Relaxed structures from a DFT study of these cases:
- C on O's site with added H near the interface of amorphous Al2O3 on bixbyite In2O3(001)
- C on O's site near the interface of amorphous Al2O3 on bixbyite In2O3(001)

They can include metastable forms and reference structures, such as a clean host or a free molecule. Learned potentials proposed many of the starting structures, and made any amorphous part.

A periodic cell (Al44CIn48O137, charge +6), relaxed in HSE06:
230
Lattice="10.1571 0 0 0 10.1571 0 0 0 26.5713" pbc="T T T"
O 6.514 4.016 0.102
O 2.033 4.508 0.319
O 3.919 9.493 0.299
In 2.74 7.788 0.869
In 7.925 2.696 1.036
In 0.103 4.992 0.963
In 0.254 9.831 0.996
In 7.631 7.753 1.067
In 5.346 0.576 1.166
In 2.757 2.748 1.22
In 5.375 5.404 1.209
O 9.341 1.225 2.024
O 1.204 6.398 2.101
O 6.342 9.089 2.066
O 4.246 4.037 2.286
O 4.028 6.775 2.269
O 1.742 9.125 2.341
O 8.827 4.114 2.413
O 9.092 8.648 2.421
O 3.727 1.294 2.523
O 6.83 6.327 2.461
O 6.547 1.723 2.574
O 1.489 3.544 2.732
In 7.847 0.099 3.217
In 2.666 5.224 3.199
In 0.484 7.723 3.541
In 5.548 7.758 3.539
In 10.003 2.626 3.559
In 4.963 2.61 3.71
In 2.697 0.058 3.875
In 7.875 5.21 3.928
O 1.321 1.552 4.709
O 6.507 3.677 4.723
O 4.035 8.645 4.715
O 8.75 1.22 4.795
O 1.786 6.238 4.84
O 9.163 6.752 4.764
O 6.825 9.178 4.801
O 3.722 4.01 5.051
O 6.372 6.467 5.132
O 1.264 8.998 5.133
O 9.246 3.971 5.224
O 4.096 1.26 5.256
In 2.582 2.544 6.03
In 5.318 4.953 6.003
In 0.12 0.376 6.062
In 7.784 2.638 6.078
In 0.201 5.514 6.124
In 2.674 7.675 6.093
In 7.799 7.745 6.091
In 5.242 9.887 6.099
O 6.326 1.334 7.113
O 1.395 3.949 7.144
O 4.114 6.195 7.214
O 9.207 9.043 7.15
O 1.66 1.156 7.461
O 9.068 1.672 7.546
O 6.651 4.118 7.475
O 8.74 6.275 7.507
O 6.413 8.695 7.547
O 3.621 9.032 7.478
O 1.354 6.762 7.619
In 7.752 0.102 8.247
In 2.655 5.181 8.394
In 0.425 2.663 8.603
In 4.902 7.669 8.621
In 5.668 2.698 8.652
In 9.933 7.681 8.681
In 2.52 10.103 8.917
O 3.692 3.015 8.993
In 7.739 5.192 9.001
O 6.712 1.236 9.836
O 9.023 3.57 9.802
O 6.411 6.758 9.799
O 1.47 4.283 9.883
O 8.679 9.193 9.872
O 3.658 6.289 9.954
O 1.3 8.667 10.019
O 4.102 9.128 10.139
O 1.276 1.351 10.156
O 6.359 4.014 10.288
O 9.183 6.4 10.301
In 2.691 2.953 10.902
In 5.448 0.249 11.119
In 0.021 10.068 11.104
In 5.244 5.531 11.247
In 2.743 7.678 11.232
In 7.768 7.696 11.2
In 7.699 2.678 11.259
In 0.023 4.822 11.262
O 3.484 1.043 11.615
O 4.097 3.934 12.231
O 6.405 8.991 12.204
O 9.134 1.323 12.322
O 1.26 6.353 12.392
O 6.783 6.305 12.547
O 6.29 1.663 12.585
O 1.334 3.529 12.624
O 8.713 4.042 12.597
O 9.297 8.761 12.581
C 2.963 0.588 12.701
O 3.963 6.771 12.719
O 2.229 9.69 12.708
In 7.71 0.084 13.406
In 2.662 5.093 13.441
O 3.198 1.185 13.779
In 0.166 7.446 13.767
In 4.836 2.733 13.906
In 10 2.668 13.855
In 5.553 7.674 13.905
In 7.749 5.183 14.064
O 7.08 8.912 14.819
O 8.823 6.761 14.919
O 6.54 3.644 14.995
O 3.469 4.028 14.982
O 4.321 8.94 15.01
O 8.533 1.25 15.117
In 2.377 9.606 15.089
O 6.106 6.17 15.229
O 1.537 7.781 15.233
O 0.96 1.167 15.347
O 5.65 1.302 15.253
O 9.186 3.921 15.296
Al 7.115 2.123 15.712
O 1.322 5.18 15.997
Al 8.044 8.028 15.955
Al 4.9 0.004 16.142
Al 9.689 0.581 16.335
Al 6.118 4.857 16.315
O 3.263 0.616 16.615
Al 9.773 4.904 16.643
Al 2.961 4.518 16.675
O 9.254 9.112 16.737
Al 1.501 6.86 16.841
Al 1.927 1.66 16.924
O 4.797 4.09 17.147
O 7.622 4.88 17.341
O 9.874 6.585 17.338
O 7.276 2.058 17.435
O 7.21 7.632 17.409
O 2.917 6.04 17.639
O 5.795 9.837 17.561
O 2.202 3.199 17.734
O 0.463 1.113 17.757
O 1.453 8.365 17.922
O 9.702 3.909 18.226
Al 7.789 6.328 18.422
Al 9.861 8.169 18.385
Al 8.044 3.25 18.527
Al 5.951 8.274 18.625
Al 6.579 0.809 18.704
Al 5.048 3.445 18.731
O 4.205 8.026 18.885
Al 1.058 3.707 19.177
Al 2.641 8.724 19.221
O 5.054 1.76 19.315
O 6.304 6.559 19.335
Al 3.348 6.228 19.419
Al 0.728 0.723 19.486
O 6.645 3.877 19.491
O 2.465 0.298 19.647
O 8.947 7.04 19.58
O 9.749 9.529 19.623
O 4.155 4.55 19.683
O 6.893 9.482 19.673
O 7.827 1.736 19.778
O 1.758 5.013 20.056
O 0.425 2.322 20.176
O 2.183 7.399 20.281
Al 4.024 0.994 20.745
Al 5.943 5.502 20.701
Al 8.312 9.703 20.741
Al 6.562 2.598 20.924
O 4.39 6.378 21.145
Al 8.655 6.784 21.344
Al 3.779 4.127 21.418
O 3.187 2.418 21.503
Al 9.393 2.345 21.596
Al 1.692 6.17 21.586
O 5.668 1.235 21.681
O 5.525 3.981 21.738
O 7.388 5.657 21.694
O 3.779 9.555 21.725
O 9.222 0.586 21.932
O 7.946 8.351 21.865
O 7.863 3.046 21.989
O 10.12 6.111 22.049
Al 4.01 7.776 22.173
O 2.532 4.667 22.514
O 0.215 3.403 22.585
Al 1.898 2.877 22.815
O 2.445 7.338 22.828
O 1.513 1.001 22.884
Al 7.024 4.253 23.092
Al 2.972 0.054 23.159
Al 0.05 0.091 23.375
Al 6.954 8.317 23.386
Al 5.785 1.199 23.453
Al 10.038 4.968 23.452
O 5.241 7.771 23.472
O 0.153 8.584 23.906
O 6.954 10.05 23.953
O 4.155 0.967 24.074
O 6.231 2.76 24.098
O 6.175 5.425 24.117
O 8.484 4.697 24.162
O 7.989 7.401 24.436
Al 1.813 7.72 24.501
O 1.776 3.179 24.594
O 0.95 5.863 24.584
O 2.544 9.38 24.596
O 9.548 1.08 24.732
Al 4.882 6.38 24.862
Al 2.402 4.894 25.222
Al 7.528 5.824 25.237
Al 7.989 0.375 25.341
O 4.178 4.613 25.288
O 3.189 6.828 25.442
Al 9.501 7.806 25.361
Al 0.547 2.268 25.528
Al 5.324 3.275 25.531
Al 3.274 0.491 25.706
O 6.074 6.726 26.266
O 0.932 8.094 26.281
O 8.667 9.175 26.279
O 4.271 2.024 26.403
O 1.645 1.18 26.498
O 6.988 1.195 26.462
O 9.656 3.238 26.504
O 8.846 6.358 26.507

A periodic cell (Al44CIn48O137, charge +6), relaxed in HSE06:
230
Lattice="10.1571 0 0 0 10.1571 0 0 0 26.5713" pbc="T T T"
O 6.577 4.1 0.033
O 2.012 4.536 0.316
O 3.915 9.5 0.304
In 2.727 7.804 0.932
In 0.259 9.851 1.047
In 7.929 2.728 1.069
In 0.121 4.99 1.065
In 7.651 7.767 1.131
In 5.343 0.582 1.195
In 2.77 2.793 1.223
In 5.388 5.442 1.226
O 9.358 1.257 2.055
O 1.241 6.44 2.141
O 6.353 9.109 2.104
O 4.27 4.045 2.218
O 4.043 6.798 2.31
O 1.759 9.177 2.389
O 3.729 1.338 2.518
O 8.803 4.132 2.458
O 6.833 6.342 2.499
O 9.118 8.674 2.456
O 6.561 1.75 2.576
O 1.455 3.614 2.696
In 7.868 0.133 3.26
In 2.703 5.245 3.269
In 10.04 2.659 3.619
In 0.522 7.764 3.603
In 5.566 7.757 3.607
In 4.978 2.667 3.706
In 2.725 0.147 3.929
In 7.846 5.215 4
O 4.069 8.717 4.738
O 8.808 1.242 4.83
O 1.404 1.679 4.818
O 6.498 3.666 4.801
O 9.174 6.783 4.784
O 6.857 9.183 4.823
O 3.709 4.125 4.902
O 1.786 6.323 4.891
O 9.261 4.009 5.234
O 6.383 6.427 5.208
O 1.318 9.084 5.175
O 4.162 1.323 5.251
In 0.212 0.461 6.129
In 7.84 2.663 6.126
In 5.281 4.881 6.144
In 0.215 5.555 6.148
In 2.73 7.767 6.137
In 7.822 7.757 6.116
In 5.293 9.943 6.114
In 2.746 2.673 6.152
O 6.41 1.319 7.135
O 1.312 4.03 7.223
O 4.168 6.406 7.153
O 9.273 9.085 7.153
O 6.84 4.083 7.534
O 3.716 9.153 7.539
O 1.772 1.245 7.576
O 9.158 1.691 7.595
O 8.814 6.333 7.551
O 6.499 8.716 7.581
O 4.056 3.611 7.686
O 1.434 6.83 7.684
In 7.832 0.118 8.271
In 2.755 5.221 8.286
In 5.666 2.655 8.637
In 4.978 7.73 8.619
In 0.522 2.645 8.656
In 10.005 7.752 8.677
In 2.758 0.118 9.034
In 7.818 5.195 8.996
O 6.484 6.755 9.822
O 6.904 1.217 9.874
O 4.165 1.669 9.915
O 9.166 3.624 9.856
O 3.759 6.214 9.913
O 8.775 9.167 9.893
O 1.753 4.166 10.014
O 1.377 8.681 10.11
O 1.379 1.342 10.322
O 6.428 3.979 10.336
O 9.259 6.426 10.339
O 4.154 9.072 10.271
In 2.9 2.83 11.031
In 5.395 0.397 11.131
In 2.816 7.616 11.107
In 7.819 2.606 11.202
In 0.182 4.897 11.154
In 5.33 5.531 11.215
In 7.796 7.733 11.196
In 0.088 10.017 11.166
O 6.399 9.036 12.178
O 9.105 1.23 12.303
O 4.098 4.049 12.342
O 1.421 6.093 12.54
O 6.34 1.727 12.631
O 6.832 6.262 12.602
O 4.061 6.974 12.62
O 9.326 8.633 12.611
O 9.177 3.942 12.664
O 3.615 1.143 12.787
C 2.355 1.066 13.003
O 1.703 2.176 12.972
O 1.78 10.103 13.19
In 7.684 0.023 13.394
In 0.168 7.25 13.725
In 3.202 5.475 13.787
In 4.844 2.715 13.916
In 7.878 5.017 13.87
In 5.536 7.8 13.917
In 9.953 2.349 13.986
O 7.165 8.745 14.799
O 6.459 3.846 14.86
O 8.793 6.551 14.926
O 4.295 9.217 14.91
O 8.426 1.141 15.016
O 3.188 3.822 15.001
O 5.008 6.117 15.086
O 1.54 7.59 15.231
In 2.269 9.469 15.29
O 8.929 3.585 15.42
O 5.715 1.565 15.474
O 0.77 1.123 15.551
Al 7.33 2.411 15.703
Al 8.106 7.925 16.018
Al 4.847 0.201 16.139
O 1.042 5.057 16.116
Al 5.858 5.019 16.154
O 3.158 0.688 16.594
Al 9.334 0.687 16.579
Al 9.439 4.874 16.629
Al 2.784 4.403 16.701
Al 1.31 6.737 16.872
O 9.105 9.132 16.879
Al 1.751 1.612 17.022
O 7.475 5.047 17.007
O 4.72 4.054 17.083
O 9.629 6.64 17.294
O 6.992 7.547 17.293
O 7.803 1.772 17.371
O 5.662 9.818 17.546
O 2.743 5.944 17.641
O 2.079 3.143 17.823
O 0.321 1.106 17.924
O 1.336 8.316 17.886
O 9.558 3.984 18.288
Al 7.682 6.27 18.345
Al 9.742 8.185 18.436
Al 5.821 8.183 18.558
Al 6.465 0.651 18.749
Al 5.112 3.462 18.663
Al 8.293 2.81 18.778
O 4.069 7.958 18.821
Al 0.96 3.731 19.194
Al 2.514 8.679 19.21
O 5.025 1.748 19.29
O 6.783 3.636 19.302
O 6.2 6.46 19.273
Al 3.29 6.216 19.378
O 8.81 7.018 19.549
Al 0.625 0.703 19.626
O 4.223 4.598 19.607
O 2.363 0.26 19.663
O 6.764 9.315 19.661
O 9.675 9.486 19.721
O 7.719 1.427 19.881
O 1.833 4.891 20.14
O 0.156 2.364 20.169
O 2.046 7.329 20.228
Al 3.96 0.986 20.749
Al 5.831 5.583 20.753
Al 8.181 9.754 20.762
Al 6.473 2.58 20.907
O 4.297 6.442 21.132
Al 3.651 4.123 21.287
Al 8.591 6.803 21.332
O 3.094 2.417 21.435
O 5.451 3.981 21.623
Al 1.67 6.178 21.634
O 5.597 1.227 21.689
O 7.311 5.678 21.683
O 3.716 9.562 21.726
Al 9.362 2.349 21.769
O 7.808 3.066 21.924
O 7.885 8.37 21.883
O 9.183 0.588 21.99
O 10.07 6.109 22.021
Al 3.977 7.806 22.224
O 2.55 4.674 22.544
O 0.212 3.439 22.64
O 2.394 7.379 22.829
O 1.47 1.02 22.871
Al 1.901 2.908 22.867
Al 6.984 4.277 23.084
Al 2.925 0.069 23.174
Al 0.03 0.083 23.423
Al 6.937 8.318 23.436
Al 5.749 1.202 23.472
Al 9.991 5.015 23.476
O 5.215 7.795 23.489
O 0.118 8.579 23.94
O 6.931 10.067 23.979
O 4.112 0.988 24.065
O 6.191 2.788 24.058
O 6.139 5.448 24.102
O 8.438 4.693 24.151
O 7.968 7.379 24.466
Al 1.78 7.737 24.542
O 1.786 3.179 24.627
O 0.934 5.881 24.571
O 2.503 9.405 24.611
O 9.535 1.106 24.753
Al 4.858 6.384 24.891
Al 2.396 4.922 25.236
O 4.172 4.627 25.317
Al 7.482 5.784 25.3
Al 7.975 0.395 25.376
O 3.164 6.837 25.436
Al 9.467 7.802 25.41
Al 5.334 3.299 25.541
Al 0.542 2.292 25.573
Al 3.26 0.511 25.733
O 6.048 6.748 26.274
O 0.92 8.102 26.307
O 8.649 9.193 26.306
O 4.282 2.036 26.397
O 1.641 1.196 26.519
O 6.97 1.252 26.461
O 9.648 3.273 26.526
O 8.831 6.361 26.545

A periodic cell (Al44CIn48O137, charge +4), relaxed in HSE06:
230
Lattice="10.1571 0 0 0 10.1571 0 0 0 26.5713" pbc="T T T"
O 6.525 4.034 0.093
O 2.01 4.492 0.301
O 3.911 9.476 0.319
In 2.723 7.775 0.937
In 7.911 2.689 1.085
In 0.12 4.942 1.079
In 7.65 7.741 1.139
In 0.252 9.831 1.056
In 5.334 0.554 1.21
In 2.75 2.756 1.232
In 5.387 5.416 1.251
O 9.34 1.226 2.062
O 1.231 6.413 2.13
O 6.342 9.074 2.112
O 4.242 4.017 2.219
O 4.035 6.77 2.316
O 1.747 9.144 2.388
O 3.702 1.304 2.521
O 8.774 4.106 2.461
O 6.827 6.321 2.512
O 9.108 8.648 2.462
O 6.537 1.712 2.592
O 1.412 3.597 2.679
In 7.846 0.096 3.28
In 2.683 5.213 3.277
In 10.006 2.634 3.634
In 0.501 7.724 3.612
In 5.548 7.729 3.631
In 4.944 2.634 3.717
In 2.7 0.108 3.944
In 7.814 5.182 4.02
O 8.77 1.216 4.829
O 1.368 1.638 4.787
O 6.458 3.638 4.795
O 9.135 6.759 4.785
O 4.034 8.672 4.751
O 6.822 9.147 4.837
O 3.673 4.086 4.886
O 1.749 6.296 4.874
O 4.126 1.28 5.245
O 9.216 3.98 5.233
O 6.34 6.391 5.218
O 1.285 9.047 5.175
In 0.176 0.424 6.137
In 2.699 2.634 6.15
In 7.784 2.633 6.143
In 5.244 9.9 6.147
In 5.23 4.845 6.168
In 0.172 5.532 6.161
In 2.687 7.717 6.162
In 7.78 7.719 6.152
O 6.35 1.287 7.141
O 1.268 3.99 7.168
O 4.105 6.358 7.173
O 9.233 9.044 7.162
O 1.731 1.206 7.522
O 6.787 4.045 7.524
O 8.755 6.297 7.547
O 9.105 1.655 7.56
O 4.01 3.583 7.644
O 6.435 8.683 7.597
O 3.66 9.108 7.553
O 1.371 6.769 7.663
In 7.792 0.09 8.278
In 2.687 5.152 8.339
In 0.451 2.644 8.626
In 5.568 2.625 8.658
In 4.903 7.68 8.659
In 9.964 7.694 8.717
In 2.653 0.064 9.036
In 7.757 5.159 9.015
O 9.081 3.587 9.831
O 6.409 6.707 9.811
O 6.867 1.211 9.86
O 4.045 1.597 9.897
O 3.674 6.201 9.94
O 8.701 9.123 9.892
O 1.694 4.07 9.952
O 1.325 8.644 10.058
O 1.137 1.283 10.171
O 6.309 3.953 10.278
O 9.206 6.358 10.338
O 4.078 9.008 10.316
In 5.363 0.357 11.05
In 2.604 2.601 11.159
In 7.71 2.65 11.229
In 0.102 4.766 11.227
In 5.223 5.46 11.242
In 2.732 7.577 11.189
In 7.735 7.684 11.186
In 0.019 9.998 11.167
O 6.348 9.03 12.162
O 4.072 3.87 12.274
O 9.089 1.295 12.364
O 1.259 6.327 12.402
O 6.748 6.295 12.549
C 2.647 0.865 12.647
O 6.242 1.675 12.581
O 8.694 4.031 12.588
O 9.227 8.707 12.614
O 1.271 3.548 12.718
O 3.939 6.721 12.737
O 1.882 9.985 12.737
In 7.635 0.077 13.377
In 2.666 5.055 13.442
O 3.376 1.062 13.663
In 0.15 7.416 13.764
In 9.925 2.649 13.864
In 4.846 2.71 13.916
In 5.547 7.667 13.858
In 7.732 5.17 14.044
O 7.074 8.89 14.811
O 6.527 3.627 15.021
O 3.442 3.986 15.013
O 8.828 6.717 14.957
In 2.426 9.611 14.957
O 4.333 8.848 15.075
O 8.521 1.227 15.152
O 6.111 6.168 15.229
O 1.499 7.825 15.247
O 0.97 1.18 15.326
O 5.662 1.263 15.269
O 9.147 3.907 15.326
Al 7.11 2.105 15.734
Al 8.028 8.009 15.95
O 1.304 5.198 16.005
Al 4.897 10.124 16.15
Al 9.717 0.547 16.308
Al 6.11 4.856 16.314
O 3.259 0.603 16.569
Al 9.754 4.92 16.633
Al 2.941 4.517 16.678
O 9.24 9.097 16.75
Al 1.488 6.879 16.838
Al 1.929 1.651 16.878
O 4.786 4.11 17.167
O 7.597 4.885 17.371
O 9.859 6.585 17.365
O 7.197 7.637 17.422
O 7.219 2.083 17.465
O 2.897 6.04 17.648
O 5.776 9.839 17.595
O 0.48 1.087 17.739
O 2.187 3.187 17.726
O 1.44 8.357 17.955
O 9.685 3.912 18.226
Al 7.784 6.338 18.435
Al 9.847 8.173 18.389
Al 8.019 3.276 18.528
Al 5.943 8.276 18.642
Al 6.572 0.817 18.723
Al 5.041 3.447 18.741
O 4.199 8.016 18.906
Al 1.044 3.7 19.163
Al 2.636 8.713 19.238
O 5.05 1.766 19.346
Al 3.312 6.203 19.43
O 6.306 6.569 19.364
Al 0.735 0.716 19.467
O 6.627 3.89 19.518
O 8.935 7.052 19.601
O 9.743 9.534 19.633
O 2.468 0.287 19.663
O 4.128 4.532 19.699
O 6.893 9.489 19.693
O 7.824 1.757 19.793
O 1.73 5.018 20.044
O 0.421 2.309 20.164
O 2.18 7.392 20.307
Al 5.941 5.497 20.718
Al 4.018 0.985 20.768
Al 8.314 9.685 20.762
Al 6.547 2.597 20.942
O 4.381 6.362 21.164
Al 3.774 4.118 21.438
Al 8.646 6.777 21.362
O 3.179 2.409 21.523
Al 9.371 2.334 21.576
Al 1.681 6.165 21.605
O 5.663 1.227 21.703
O 7.384 5.646 21.712
O 3.773 9.546 21.743
O 5.514 3.976 21.759
O 9.208 0.58 21.947
O 7.939 8.341 21.891
O 7.849 3.038 22.009
O 10.11 6.104 22.06
Al 4.004 7.763 22.194
O 2.508 4.662 22.505
O 0.197 3.398 22.558
Al 1.871 2.865 22.816
O 2.437 7.336 22.848
O 1.501 0.989 22.895
Al 7.024 4.242 23.123
Al 2.962 0.043 23.178
Al 0.034 0.091 23.401
Al 6.954 8.3 23.424
Al 5.784 1.187 23.479
Al 10.034 4.954 23.467
O 5.239 7.761 23.486
O 0.139 8.586 23.936
O 6.953 10.038 23.983
O 4.15 0.955 24.084
O 6.225 2.752 24.115
O 6.182 5.423 24.138
O 8.485 4.682 24.185
O 7.99 7.381 24.468
Al 1.807 7.714 24.536
O 1.73 3.185 24.584
O 0.946 5.869 24.578
O 2.542 9.371 24.614
O 9.533 1.084 24.751
Al 4.876 6.357 24.889
O 4.16 4.589 25.249
Al 2.389 4.899 25.227
Al 7.524 5.798 25.292
Al 7.985 0.368 25.381
Al 9.495 7.794 25.405
O 3.184 6.811 25.46
Al 0.531 2.273 25.561
Al 5.317 3.269 25.553
Al 3.271 0.482 25.733
O 6.062 6.716 26.287
O 0.935 8.089 26.302
O 8.666 9.17 26.314
O 4.268 2.01 26.407
O 1.64 1.178 26.503
O 6.973 1.194 26.484
O 9.638 3.232 26.541
O 8.844 6.348 26.552

A periodic cell (Al44CIn48O137, charge +3, net moment 1 μB), relaxed in HSE06:
230
Lattice="10.1571 0 0 0 10.1571 0 0 0 26.5713" pbc="T T T"
O 6.489 4.032 0.148
O 1.973 4.539 0.278
O 3.884 9.495 0.347
In 2.689 7.797 0.939
In 7.889 2.712 1.099
In 0.094 4.981 1.058
In 7.618 7.779 1.135
In 0.223 9.858 1.06
In 5.302 0.588 1.23
In 2.72 2.811 1.224
In 5.356 5.449 1.245
O 9.321 1.263 2.087
O 1.199 6.45 2.135
O 6.321 9.115 2.121
O 4.205 4.063 2.229
O 4.01 6.811 2.319
O 1.721 9.185 2.402
O 3.674 1.36 2.533
O 8.758 4.153 2.464
O 6.796 6.365 2.51
O 9.079 8.688 2.463
O 6.509 1.752 2.612
O 1.393 3.642 2.681
In 7.83 0.147 3.292
In 2.655 5.265 3.283
In 9.985 2.695 3.644
In 0.485 7.783 3.614
In 5.52 7.784 3.629
In 4.922 2.696 3.726
In 2.667 0.178 3.95
In 7.799 5.247 4.015
O 4.015 8.753 4.741
O 8.748 1.29 4.848
O 1.351 1.718 4.817
O 6.44 3.708 4.8
O 9.114 6.83 4.783
O 6.797 9.219 4.838
O 3.659 4.161 4.9
O 1.736 6.376 4.87
O 9.203 4.057 5.237
O 6.327 6.465 5.212
O 1.259 9.133 5.184
O 4.099 1.36 5.259
In 7.761 7.8 6.149
In 5.227 9.987 6.149
In 0.161 0.517 6.164
In 2.687 2.72 6.173
In 7.774 2.72 6.16
In 5.222 4.925 6.173
In 0.157 5.615 6.161
In 2.673 7.813 6.16
O 6.33 1.386 7.151
O 1.263 4.081 7.163
O 4.104 6.461 7.155
O 9.2 9.142 7.151
O 6.788 4.149 7.529
O 8.741 6.39 7.539
O 3.646 9.218 7.54
O 1.706 1.316 7.581
O 9.105 1.756 7.595
O 1.349 6.867 7.636
O 6.42 8.775 7.588
O 4.005 3.678 7.667
In 7.763 0.189 8.283
In 2.68 5.28 8.319
In 5.581 2.745 8.691
In 0.451 2.768 8.668
In 4.896 7.787 8.664
In 9.943 7.802 8.702
In 7.762 5.27 9.034
In 2.67 0.183 9.061
O 6.422 6.838 9.83
O 6.866 1.338 9.868
O 9.101 3.706 9.861
O 1.653 4.263 9.918
O 3.67 6.342 9.909
O 8.668 9.231 9.878
O 4.039 1.732 9.954
O 1.294 8.793 9.959
O 1.231 1.45 10.311
O 6.344 4.081 10.284
O 9.196 6.478 10.323
O 4.085 9.131 10.279
In 5.375 0.457 11.066
In 2.658 2.88 11.118
In 10.129 10.127 11.113
In 5.255 5.623 11.242
In 2.691 7.712 11.15
In 7.743 2.778 11.26
In 0.1 4.94 11.285
In 7.756 7.776 11.26
O 4.108 4.038 12.16
O 6.342 9.137 12.173
O 9.118 1.416 12.373
O 1.234 6.553 12.399
O 2.071 9.734 12.38
O 6.296 1.777 12.58
O 8.725 4.151 12.623
O 6.762 6.387 12.622
O 9.228 8.845 12.585
O 1.345 3.694 12.69
O 3.983 6.887 12.663
O 3.411 1.308 12.851
C 2.704 0.335 13.104
In 7.671 0.134 13.381
In 2.693 5.313 13.431
In 4.949 2.849 13.803
In 10.003 2.756 13.877
In 5.484 7.717 13.939
In 0.342 7.789 13.917
In 7.827 5.3 14.151
O 3.692 4.13 14.786
O 8.846 6.992 14.83
O 6.936 8.995 14.841
O 6.613 3.614 15.071
O 4.124 8.925 15.085
O 8.38 1.228 15.191
O 0.797 1.314 15.249
O 5.475 1.347 15.26
O 9.284 4.122 15.287
O 6.084 6.159 15.305
In 2.084 9.453 15.27
O 2.232 6.202 15.422
Al 6.968 2.038 15.813
Al 7.962 8.092 15.903
Al 4.669 0.077 16.136
Al 9.642 0.607 16.293
Al 3.044 4.723 16.33
Al 6.03 4.766 16.336
O 1.515 3.744 16.391
O 3.043 0.771 16.493
Al 10.091 4.605 16.746
O 9.236 9.094 16.739
Al 1.787 2.002 16.851
Al 1.676 6.825 16.989
O 4.628 3.994 17.117
O 0.008 6.337 17.198
O 7.488 4.819 17.413
O 7.199 7.63 17.393
O 7.229 2.023 17.546
O 5.602 9.85 17.545
O 0.409 1.171 17.699
O 2.813 5.79 17.819
O 1.46 8.374 17.857
Al 9.808 8.173 18.326
O 9.723 3.841 18.361
Al 7.652 6.283 18.413
O 2.415 2.764 18.479
Al 7.96 3.371 18.491
Al 4.144 3.176 18.624
Al 5.856 8.245 18.575
Al 6.431 0.78 18.747
O 4.109 7.93 18.858
O 4.923 1.728 19.347
O 6.202 6.538 19.323
Al 2.583 8.673 19.279
Al 0.694 0.72 19.416
Al 1.084 3.589 19.422
Al 3.38 6.163 19.508
O 8.932 6.966 19.451
O 6.758 9.383 19.623
O 9.687 9.524 19.561
O 2.385 0.203 19.73
O 6.876 3.882 19.731
O 4.293 4.515 19.727
O 7.673 1.445 19.979
O 2.082 7.306 20.249
O 0.31 2.218 20.278
O 1.875 4.863 20.314
Al 5.958 5.317 20.61
Al 8.19 9.841 20.675
Al 3.949 0.989 20.804
Al 6.534 2.573 20.967
O 4.322 6.318 21.184
Al 8.597 6.804 21.277
O 3.12 2.45 21.531
Al 3.736 4.185 21.486
O 5.566 1.238 21.735
Al 9.341 2.293 21.706
O 7.337 5.688 21.698
Al 1.674 6.168 21.665
O 5.488 3.958 21.83
O 7.903 8.386 21.799
O 3.741 9.52 21.763
O 9.191 0.536 21.998
O 10.07 6.129 22.019
O 7.807 2.964 22.119
Al 4.015 7.746 22.216
O 0.198 3.427 22.597
O 2.564 4.672 22.728
O 2.418 7.367 22.843
O 1.49 0.988 22.939
Al 1.874 2.87 22.877
Al 6.958 4.249 23.119
Al 2.938 0.019 23.205
Al 0.02 0.072 23.412
Al 9.971 4.997 23.445
Al 6.957 8.322 23.359
Al 5.741 1.206 23.496
O 5.241 7.771 23.49
O 0.133 8.574 23.95
O 6.923 10.051 23.977
O 4.114 0.946 24.114
O 6.18 2.753 24.169
O 8.44 4.707 24.18
O 6.143 5.432 24.159
O 7.974 7.413 24.439
Al 1.777 7.716 24.544
O 1.728 3.144 24.643
O 0.901 5.885 24.565
O 2.511 9.368 24.651
O 9.51 1.078 24.765
Al 4.854 6.377 24.907
Al 2.37 4.887 25.172
O 4.151 4.615 25.345
Al 7.502 5.845 25.263
Al 7.946 0.379 25.376
O 3.16 6.83 25.442
Al 9.471 7.807 25.407
Al 0.495 2.265 25.581
Al 5.293 3.281 25.596
Al 3.236 0.492 25.754
O 6.049 6.751 26.291
O 0.903 8.096 26.323
O 8.637 9.182 26.313
O 4.232 2.02 26.431
O 1.601 1.178 26.54
O 6.957 1.196 26.511
O 8.811 6.375 26.541
O 9.61 3.243 26.551
